DFT results

Q: What does r2SCAN give for a Ni interstitial defect in N3 Nb4 (I4/mmm) (remark: not checked against measurements)?
A: The E_sol(Ni) vs. bulk Ni is 2.06 eV.